SnPbSi₆C₄Ge₄ (#38)
functional: MACE-MPA-0 (machine-learned potential)
remark: doubtful: it relaxed to a cell whose proportions differ from the given one's by over 8%
volume per atom: 17.0 Å^3/atom